With DFT (r2SCAN), we obtain for the rhombohedral SrNiSi<sub>2</sub> (10-10) surface (R-3m, no. 166) (t<sub>film</sub> = 5.6 Å) (remark: doubtful) a density of states within about 0.2 eV of the Fermi energy of 0.388 states/eV per atom. Calculations on the hexagonal Ru<sub>2</sub>CoCu (11-20) surface (P-6m2, no. 187) (t<sub>film</sub> = 7.8 Å) with DFT (r2SCAN) yield a density of states within about 0.2 eV of the Fermi energy of 1.057 states/eV per atom, a spin polarization near the Fermi level of -0.16 % and a highest spin moment of any atom of 2.041 μ_B. Calculations on the (111) surface of Hf2Co6B (Fm-3m) (4.3 Å film) with DFT-PBEsol yield a density of states within about 0.2 eV of the Fermi energy of 1.407 states/eV per atom, a spin polarization near the Fermi level of -62.66 % and a highest spin moment of any atom of 0.776 μ_B. With DFT (r2SCAN), we obtain for the (010) surface of Sr3InAlSi2 (Imm2) (9.5 Å film) a density of states within about 0.2 eV of the Fermi energy of 0.477 states/eV per atom. With DFT-PBEsol, we obtain for the monoclinic MgLa<sub>2</sub>Pt<sub>2</sub>Al<sub>3</sub> (010) surface (Cm, no. 8) (t<sub>film</sub> = 8.7 Å) a density of states within about 0.2 eV of the Fermi energy of 0.592 states/eV per atom. Calculations on the orthorhombic MnCoAlB<sub>2</sub> (010) surface (Amm2, no. 38) (t<sub>film</sub> = 5.8 Å) with DFT-PBEsol yield a density of states within about 0.2 eV of the Fermi energy of 0.744 states/eV per atom. Calculations on the orthorhombic AgCu<sub>3</sub> (001) surface (Imma, no. 74) (t<sub>film</sub> = 22.1 Å) with hybrid DFT (HSE06) (remark: doubtful) yield a density of states within about 0.2 eV of the Fermi energy of 0.204 states/eV per atom. Calculations on the tetragonal SrCu<sub>2</sub>As<sub>2</sub> (100) surface (P4/nmm, no. 129) (t<sub>film</sub> = 10.6 Å) with DFT (r2SCAN) yield a density of states within about 0.2 eV of the Fermi energy of 0.321 states/eV per atom. With DFT-PBEsol, we obtain for the rhombohedral Zr<sub>2</sub>Nb<sub>2</sub>C<sub>3</sub> (11-20) surface (R-3m, no. 166) (t<sub>film</sub> = 4.8 Å) a density of states within about 0.2 eV of the Fermi energy of 0.834 states/eV per atom. With hybrid DFT (HSE06), we obtain for the (100) surface of YCoGe2 (Cmcm) (4.1 Å film) a density of states within about 0.2 eV of the Fermi energy of 0.484 states/eV per atom. Calculations on the (11-20) surface of SrLaAg2Ge2 (P-3m1) (9.1 Å film) with DFT-PBEsol yield a density of states within about 0.2 eV of the Fermi energy of 0.676 states/eV per atom. With hybrid DFT (HSE06), we obtain for the orthorhombic Ba<sub>2</sub>SrAg (010) surface (Pnma, no. 62) (t<sub>film</sub> = 11.1 Å) a density of states within about 0.2 eV of the Fermi energy of 1.142 states/eV per atom. Calculations on the rhombohedral Ta<sub>2</sub>W<sub>5</sub> (0001) surface (R-3m, no. 166) (t<sub>film</sub> = 12.9 Å) with DFT-PBEsol yield a density of states within about 0.2 eV of the Fermi energy of 0.654 states/eV per atom. With DFT-PBEsol, we obtain for the tetragonal Ba<sub>4</sub>MgIn (110) surface (P4/mmm, no. 123) (t<sub>film</sub> = 6.0 Å) (remark: doubtful) a density of states within about 0.2 eV of the Fermi energy of 1.239 states/eV per atom. With DFT-PBEsol, we obtain for the hexagonal MnGe (10-10) surface (P6/mmm, no. 191) (t<sub>film</sub> = 11.6 Å) a density of states within about 0.2 eV of the Fermi energy of 0.526 states/eV per atom, a spin polarization near the Fermi level of -6.63 % and a highest spin moment of any atom of 2.080 μ_B. Calculations on the rhombohedral V<sub>3</sub>Mo<sub>2</sub> (11-20) surface (R-3m, no. 166) (t<sub>film</sub> = 6.3 Å) with DFT-PBEsol yield a density of states within about 0.2 eV of the Fermi energy of 1.287 states/eV per atom.